DFT results

Compound; System; Functional; Remark; Relative electronic energy of the product complex (separated reactants set to zero) [kJ/mol]
Ge-Ge bond cleavage in Ge(GeH3)(OH)F-GeH3 (a cluster model of germanium) by OH⁻ in aqueous solution; 3 additional explicit water molecules, 1 M etchant, associative mechanism; ωB97M-V/SMD//B3LYP-D4; this method missed its lab check; -93.8